DFT results

CrTi2S6 in C2/m, (20-1) surface, ending in 3 S over CrTi2 | r2SCAN+rVV10 | surface energy: 0.17 J/m²
Tl2Cs3Cl9(11-20) slab in No. 167, terminated by 2 Cl over 2 Cs | r2SCAN+rVV10 | surface energy: 0.21 J/m²
calcium-ferrite-type Ga2CaO4(100) slab in No. 62, terminated by Ca over O | r2SCAN meta-GGA | surface energy: 1.48 J/m²
Nb6InSb in Pm-3, (211) surface, ending in 2 Nb over Nb2InSb | r2SCAN meta-GGA | surface energy: 1.95 J/m²
PtNbGe(100) slab in No. 62, terminated by Nb over Pt | r2SCAN meta-GGA | surface energy: 1.93 J/m²
C2H5KN3O3PS2(001) slab in No. 2, terminated by H over HS | r2SCAN+rVV10 | surface energy: 0.22 J/m²
Ga2Ir2La(103) slab in No. 139, terminated by Ir over Ga | r2SCAN meta-GGA | surface energy: 1.45 J/m²
Al10Ba3GeO20(010) slab in No. 12, terminated by 2 O over 2 Al | r2SCAN meta-GGA | surface energy: 2.29 J/m²